Computed values

| crystal | space group | case | functional | remark | result |
|---|---|---|---|---|---|
| Mg2SiO4 | P-3m1 | boron-for-silicon substitution (B_Si), 1 in 6 | r²SCAN | - | substitution energy E_sub 4.20 eV |
| V2MoAu | P4/mmm | (110)-oriented surface, 4.4 Å film | HISS | doubtful: it includes the strain energy of another functional's geometry | E_surf 1.89 J/m² |